DFT results

r2SCAN gives Ag8HfZr (space group C2/m) (+3.6% uniaxial strain along [100]) a density of states within about 0.2 eV of the Fermi level of 0.404 states/eV per atom and a uniaxial stress, positive in tension of 3.264 GPa.